RPBE gives a (101) slab of CuAu-I-type MnPd a RPBE adsorption energy of H of -0.26 eV, a RPBE adsorption energy of S of -1.635 eV and a RPBE adsorption energy difference E_ads(H) − E_ads(S) of 1.38 eV. r2SCAN+rVV10 predicts that Co at an interstitial site in indium(III) phosphide (remark: may include the filling of a band) has a binding energy for single-Co insertion of -2.64 eV. r2SCAN meta-GGA predicts that MnCo3Al4 (I4/mmm) (remark: the magnetic order is undecided) has a magnetization M of 0.00 μB per atom. r2SCAN meta-GGA predicts that a (10-10) slab of silver(I) carbonate (P31c, trigonal) has a γ_surf of 0.58 J/m^2.